{"compound": "Ti(NH2)(HI)I3 adsorbed on N/Ti-terminated TiN(100)", "method": "rev-vdW-DF2", "remark": "a pose with a barely broken bond is lower; some starts fell apart, so it may be short-lived", "shortest Ti–N bond length between adsorbate and surface [Å]": 2.12, "d_min(Ti_ads-Ti_surf) [Å]": 3.00, "shortest I–Ti bond length between adsorbate and surface [Å]": 2.83, "shortest N–Ti bond length between adsorbate and surface [Å]": 2.12, "maximum Ti–I bond distance in the adsorbate [Å]": 3.03, "iodine–hydrogen bond length in the adsorbate [Å]": 1.66}